Simulation summary

[DD-PBE0 on HSE06 geometries] diamond cubic Si (Fd-3m), Au on Si's site next to B on Si's site, charge +1, spin 1/2, about C3v symmetry, nucleus: Si with 1 B at 2.06 Å and 3 Si at 2.38 to 2.39 Å, 2.06 Å from the atom with the most spin, mean of 3 alike (remark: sensitive to the k-mesh): atomic spin population (Voronoi partitioning) = 0.016 electrons